First-principles data

| formula | symmetry | case | theory | remark | result |
|---|---|---|---|---|---|
| HfPtGe | Pnma, #62 | (101) face, slab: large | RPBE | - | *CO adsorption energy ΔE from RPBE -1.762 eV |
| Ti3RhN | Cmcm, #63 | (130) face | RPBE | - | *CO adsorption energy ΔE from RPBE -1.827 eV |
| CoIn3 | P42/mnm, #136 | (111) face | RPBE | - | *CO adsorption energy ΔE from RPBE -1.85 eV |
| Ti3CAs | Cmcm, #63 | (010) face, slab: large | RPBE | - | *CO adsorption energy ΔE from RPBE -2.238 eV |
| BaPt2Al | P63/mmc, #194 | (11-20) face | RPBE | - | *CO adsorption energy ΔE from RPBE -1.42 eV |
| Pd5Se4 | P21/c, #14 | (10-2) face | RPBE | - | *CO adsorption energy ΔE from RPBE -0.66 eV; *COOH adsorption energy ΔE from RPBE -0.15 eV; E_ads(CO) − E_ads(COOH) (RPBE) -0.51 eV |
| CoAuSn2 | P-3m1 | (10-10) surface | RPBE | - | *CO adsorption energy ΔE from RPBE -1.15 eV; *COOH adsorption energy ΔE from RPBE -0.14 eV; E_ads(CO) − E_ads(COOH) (RPBE) -1.00 eV |
| Nb3Te4 | P63/m, #176 | (10-10) face, slab: large | RPBE | - | *CO adsorption energy ΔE from RPBE -1.96 eV |
| Pu5Ir3 | I4/mcm, #140 | (101) face | RPBE | - | *CO adsorption energy ΔE from RPBE -1.191 eV |
| PdAg2Sn4 | C2/m | (20-1) surface | RPBE | relaxed again to a volume 9% larger than its try's | *CO adsorption energy ΔE from RPBE -0.01 eV; *COOH adsorption energy ΔE from RPBE 0.06 eV; E_ads(CO) − E_ads(COOH) (RPBE) -0.08 eV |
| NiRh3Al4 | P4/mmm | (110) surface | RPBE | - | *CO adsorption energy ΔE from RPBE -1.49 eV |
| TlMo6S8 | R-3 | (10-11) surface | RPBE | - | *CO adsorption energy ΔE from RPBE -0.97 eV |
| Na6GaAs3 | P-1, #2 | (001) face | RPBE | relaxed again to a volume 10% larger than its try's | *CO adsorption energy ΔE from RPBE -0.23 eV |
| TiMoAs2 | Pmc21, #26 | (110) face, slab: large | RPBE | - | *CO adsorption energy ΔE from RPBE -1.383 eV |
| Zr2Fe3Ir | R-3m, #166 | (02-21) face | RPBE | - | *CO adsorption energy ΔE from RPBE -2.203 eV |
| Hg2InBi5 | Cm, #8 | (021) face | RPBE | relaxed again to a c axis 12% longer than its try's | *CO adsorption energy ΔE from RPBE -0.02 eV |